First-principles data

With r²SCAN, we obtain for K2ZrCl2I4 (C2/m) a mh* (harmonic average over directions) of 1.021 m_0. Calculations on Ba2ZnO2ClBr (I4mm) with r2SCAN+D3(BJ)-ATM yield a mh* (harmonic average over directions) of 0.761 m_0. With r2SCAN+rVV10, we obtain for CdPbO3 (R-3, rhombohedral) (remark: doubtful: the gap is so narrow that the bands may be inverted) a mh* (harmonic average over directions) of 1.938 m_0. Calculations on ordered Mg2Si0.5Ge0.5O4 (F-43m, cubic) with mTASK yield a mh* (harmonic average over directions) of 2.160 m_0. With r²SCAN, we obtain for Cu2ZnGeS3Te (Cm, monoclinic) a mh* (harmonic average over directions) of 0.298 m_0. Calculations on BaSrFeTaO6 (F-43m, cubic) with AK13 (remark: not the ground state; doubtful) yield a mh* (harmonic average over directions) of 0.712 m_0. With GGA-PBEsol, we obtain for Mg2Zn3Se4Te (R3m) a mh* (harmonic average over directions) of 0.402 m_0, a Voigt–Reuss–Hill shear modulus of 18.16 GPa, a polycrystalline Young's modulus (Hill) of 48.88 GPa, a c11 of 84.09 GPa and a c12 of 37.50 GPa. Calculations on KRhO2 (Fd-3m, cubic) with GGA-PBEsol (remark: doubtful) yield a mh* (harmonic average over directions) of 4.543 m_0.